Simulation summary

- Ga2TeSe (P6_3mc, #186): PET-MAD-S 1.6+D3(BJ) (machine-learned potential) (remark: without LO-TO splitting) ω_max(Γ) 296 1/cm
- KCuVN2 (P-4m2, #115), +1% axial strain in the [110] direction: PBEsol magnetic moment 0.18 μB/atom